When N substituting for O (next to 1 Ti and 1 Zr) in Ba2ZrTiO6 in P4mm (16.7% N) is calculated with PBEsol, the net μ_spin per cell is 1 Bohr magnetons and the largest single-site spin moment (m_max) is 0.263 Bohr magnetons.
When Zn substituting for B in w-BN (1 in 18) is calculated with PBEsol (remark: doubtful), the net μ_spin per cell is 0.381 Bohr magnetons and the largest single-site spin moment (m_max) is 0.044 Bohr magnetons.
We ran PBE+D3 on a B_Si center (next to 4 N) in melilite-type La2Si3N4O3 (16.7% B) and found that its net μ_spin per cell is 0.944 Bohr magnetons and its largest single-site spin moment (m_max) is 0.172 Bohr magnetons.
When a neutral Li vacancy (site 2 of 2) in Li2TaNbO6 in R3 (40-atom cell) is calculated with PW91, the net μ_spin per cell is 1 Bohr magnetons and the largest single-site spin moment (m_max) is 0.127 Bohr magnetons.
When an Al_Zn center in ZnN2O6 in Pa-3 (1 in 4) is calculated with PBEsol, the net μ_spin per cell is 0.998 Bohr magnetons and the largest single-site spin moment (m_max) is 0.071 Bohr magnetons.
When a neutral Sn vacancy (site 3 of 4) in Sn4Si3GeO16 in Imm2 (24-atom cell) is calculated with r2SCAN, the net μ_spin per cell is 4 Bohr magnetons and the largest single-site spin moment (m_max) is 0.525 Bohr magnetons.
When an Ag_Cd center in CsCdBr3 in P6_3/mmc (1 in 6) is calculated with HSE06 (remark: doubtful), the net μ_spin per cell is 1 Bohr magnetons.
We ran r2SCAN on a neutral V_K center in cubic perovskite KTaO3 (35-atom cell) and found that its net μ_spin per cell is 1 Bohr magnetons and its largest single-site spin moment (m_max) is 0.054 Bohr magnetons.
We ran HSE06 on a neutral V_K center in K2RhF6 in P-3m1 (27-atom cell) and found that its net μ_spin per cell is 4 Bohr magnetons and its largest single-site spin moment (m_max) is 0.762 Bohr magnetons.
When a neutral V_Al center (site 1 of 4) in ZnAl6SiN8 in Pm (32-atom cell) is calculated with revPBE, the net μ_spin per cell is 3.001 Bohr magnetons and the largest single-site spin moment (m_max) is 0.522 Bohr magnetons.
When Bi substituting for Te (site 2 of 3) in a sheet of Sb4Se3Te3 (8.33% Bi) is calculated with HSE06 (remark: doubtful), the net μ_spin per cell is 1 Bohr magnetons.
We ran PBE0 on a neutral Mo-on-S antisite (next to 3 Mo) in MoWS4 in P-6m2 (under -1% of biaxial strain in the (0001) plane, 24-atom cell) (remark: doubtful) and found that its net μ_spin per cell is 2 Bohr magnetons and its largest single-site spin moment (m_max) is 2.114 Bohr magnetons.
We ran r2SCAN+D3(BJ) on a Pb_Ag center in AgAuF4 in Fmmm (1 in 4) and found that its net μ_spin per cell is 1 Bohr magnetons and its largest single-site spin moment (m_max) is 0.166 Bohr magnetons.
We ran PBE on a neutral V_Sb center in AlSb in F-43m (32-atom cell) (remark: doubtful) and found that its net μ_spin per cell is 0.330 Bohr magnetons and its largest single-site spin moment (m_max) is 0.051 Bohr magnetons.
We ran TPSS on a Sb_S center (site 1 of 5) in ZnS in Cm (1 in 15) (remark: doubtful: the moment doesn't fit the electron count, so bands are partly filled on this k-mesh) and found that its net μ_spin per cell is 0.750 Bohr magnetons and its largest single-site spin moment (m_max) is 0.174 Bohr magnetons.
When a neutral V_Si center in Heusler Ni2MnSi (32-atom cell) is calculated with PBEsol (remark: doubtful), the net μ_spin per cell is 30.79 Bohr magnetons.